InPd (C2/m) by HSE06 → bulk modulus 114 GPa
PbHgS$_2$ (P$\bar{4}$m2) by MACE-MPA-0 (machine-learned potential) → lowest optical phonon at the zone centre (negative if imaginary) 21.49 cm⁻¹
SnGeTe$_2$ (P4/mmm) by r2SCAN → formation energy -0.10 eV/atom
SnScN (P$\bar{6}$m2) by r2SCAN → calculated band gap 0.00 eV